First-principles data

SOGGA run on BGa2Mn2Y2 (C2/m), (100)-plane biaxial strain: +1%, cell clamped out of plane finished: density of states within about 0.2 eV of the Fermi level = 0.655 states/eV per atom